Simulation summary

Crystal	Case	Theory	Remark	Shortest C-La bond length between adsorbate and surface [Å]	Shortest O-La bond length between adsorbate and surface [Å]	Shortest C-O bond length between adsorbate and surface [Å]
acetylacetone (enol) adsorbed on hydroxylated hexagonal La2O3(0001), with 10.0 OH per nm²	coverage 0.83 per nm², intact	r2SCAN+rVV10	one of several forms of this termination; the surface is metastable, as it has a lower form; at best metastable, as a reacted form is lower in r2SCAN+rVV10; a bond of the surface opens	3.02	2.67	1.40